Simulation summary

Within r²SCAN, a Zn atom (bonded to 4 O; 3.32 Å from the defect) at an O vacancy (charge +2; the missing O was bonded to 1 Ga and 3 Zn; nearest metals Ga at 2.1 Å, Zn at 2.4 Å, Zn at 2.4 Å, Zn at 2.6 Å and Zn at 3.3 Å) in Ga-Zn-O in the amorphous phase (Ga:Zn at. ratio 1:2) (remark: such values missed their lab check; a learned potential made the glass; includes a lasting rearrangement of the glass) is found to have a ⁶⁷Zn C_Q of -22.3 MHz and an EFG tensor asymmetry of 0.38.